Computed values

Within r2SCAN on HSE06 geometries, a Si-site vacancy (V_Si) in beta-Si3N4 in P63/m, No. 176 (charge -3, spin 1/2, about Cs symmetry, nucleus: N with 2 Si at 1.66 Å, 2.64 Å from the atom with the most spin) (remark: in a test radical the isotropic part was over 25% off the all-electron value) is found to have an isotropic hyperfine parameter A_iso of ¹⁴N of 43.7 MHz and a dipolar hyperfine coupling T of ¹⁴N (A∥ = A_iso + 2T) of 7.19 MHz.

Within HSE, an interstitial Fe atom (Fe_i) in GaN (charge +2, spin 2, about Cs symmetry, nucleus: N with 4 Ga at 1.97 to 2.00 Å, 2.45 Å from the atom with the most spin, mean of 2 alike) is found to have an isotropic hyperfine parameter A_iso of ¹⁴N of 4.18 MHz, a dipolar hyperfine coupling T of ¹⁴N (A∥ = A_iso + 2T) of 0.83 MHz, a CQ(¹⁴N) of -0.59 MHz, a η of 0.51, a local spin population from Voronoi analysis of 0.048 electrons and a spin-up minus spin-down s occupation in the atom's PAW sphere of 0.006 electrons.

As on N's site in wurtzite AlN in P63mc (charge +2, spin 1, about Cs symmetry, nucleus: N with 4 Al at 1.84 to 1.90 Å, 3.28 Å from the atom with the most spin, mean of 2 alike) was studied in HSE, where its isotropic hyperfine parameter A_iso of ¹⁴N equals 2.29 MHz, its dipolar hyperfine coupling T of ¹⁴N (A∥ = A_iso + 2T) equals 1.49 MHz, its CQ(¹⁴N) equals -0.23 MHz, its η equals 0.51, its local spin population from Voronoi analysis equals 0.052 electrons and its spin-up minus spin-down s occupation in the atom's PAW sphere equals 0.002 electrons.